DFT results

Q: What does optPBE-vdW give for Cu₂TeBr₆ in No. 148 (-1.2% axial strain in the [11̄00] direction)?
A: The energy relative to the unstrained cell is 0.437 meV/atom and the uniaxial stress, positive in tension is -0.359 GPa.